{"formula": "RhNiCuGa", "sg": "F-43m", "xc": "AM05", "formation energy per atom [eV/atom]": -0.36}
{"formula": "trigonal SnPb2Se3", "sg": "P-3m1", "xc": "PET-OMAD-S (machine-learned potential)", "bulk modulus [GPa]": 47}
{"formula": "orthorhombic ZnGaHf", "sg": "Imma", "xc": "PBEsol", "electron-phonon resistivity at 300 K [micro-ohm cm]": 25.5}
{"formula": "tetragonal Al2InP3", "sg": "I-4m2", "case": "ε_[001] = +1%, uniaxial", "xc": "r2SCAN", "mean lateral strain ε_lat [%]": -0.329}
{"formula": "SrVNO2", "sg": "Ima2", "xc": "LDA", "remark": "doubtful: it includes the strain energy of another functional's geometry", "formation energy per atom [eV/atom]": -2.47}
{"formula": "Cd4Zn3S6Se", "sg": "R3m", "case": "-1% biaxial strain in the (0001) plane", "xc": "HSE06", "wavenumber of the lowest-lying optical phonon at the Brillouin zone centre (negative if imaginary) [cm⁻¹]": 25.41}
{"formula": "PbSi7C2Ge6", "sg": "Imm2", "case": "+0.8% uniaxial strain along [001]", "xc": "r2SCAN+rVV10", "DOS within ~0.4 eV of EF [states/eV per atom]": 0.193}
{"formula": "orthorhombic PbSn3Si2", "sg": "Imm2", "xc": "PBEsol", "remark": "without LO-TO splitting", "top zone-centre optical mode [cm⁻¹]": 317}
{"formula": "KMg2Cd2P3", "sg": "R-3m", "xc": "LDA", "electron effective mass m* [m0]": 0.09}
{"formula": "tetragonal SrLiSb", "sg": "P4/nmm", "xc": "PET-MAD-S 1.6 (machine-learned potential)", "remark": "without LO-TO splitting", "top zone-centre optical mode [cm⁻¹]": 352}
{"formula": "trigonal W2S3Se", "sg": "P3m1", "xc": "HSE06+D3(BJ)", "theoretical lowest direct bandgap [eV]": 1.859}
{"formula": "monoclinic NbTaY2Se8", "sg": "C2", "xc": "PET-OMAD-S (machine-learned potential)", "bulk modulus [GPa]": 65}
{"formula": "monoclinic AgYSe2", "sg": "C2/m", "case": "(010) in-plane biaxial strain of +1%, no out-of-plane cell relaxation", "xc": "PBEsol", "static εr": 15.5}
{"formula": "rhombohedral NbAl2LiO6", "sg": "R3", "xc": "LDA", "theoretical lowest direct bandgap [eV]": 3.521}
{"formula": "tetragonal NaKO", "sg": "P4/nmm", "xc": "r2SCAN", "directionally averaged lattice thermal conductivity κL at room temperature [W/m-K]": 2.431, "lattice thermal conductivity perpendicular to the c axis at room temperature [W/m-K]": 2.750, "κL along the c axis at room temperature [W/m-K]": 1.792, "directionally averaged lattice thermal conductivity at room temperature without isotope scattering [W/m-K]": 2.433}
{"formula": "L12 Cu3Al", "sg": "Pm-3m", "xc": "rSCAN", "DOS within ~0.2 eV of EF [states/eV per atom]": 0.285, "Fermi velocity averaged over the Fermi surface [10⁵ m/s]": 11.28}